First-principles data

## diffusion of the O vacancy along the (100) twin boundary in monoclinic ZrO2, Q = 0
GGA-PBEsol results
remark: the same calculation in r2SCAN missed its lab check; not relaxed in its magnetic state
segregation energy from the same defect in bulk ZrO2 (negative if bound): 0.04 eV